DFT results

| formula | space group | theory | result |
|---|---|---|---|
| Fe2Pt2Cu | C2/m | r²SCAN | states at the Fermi level 0.47 per eV per atom |
| Y3MgRhIr2In2 | Amm2 | r²SCAN | field gradient Vzz (Mg) -0.69 ×10²¹ V/m²; field gradient's asymmetry (Mg) 0.66; quadrupole coupling size (Mg) 3.30 MHz; highest NQR line (Mg) 0.924 MHz; field gradient Vzz (Rh) -7.72 ×10²¹ V/m²; field gradient's asymmetry (Rh) 0.04 |